Calculated properties

Within DFT (r2SCAN), Mn3FeV2Al2 [Fmmm] (remark: doubtful; without LO-TO splitting) is found to have a highest-frequency Γ mode without LO–TO splitting of 370 cm-1.
EuPt₄Ag [F-43m, cubic] was studied in DFT (PBEsol) (remark: not the ground state), where its volume equals 17.7 A^3/atom.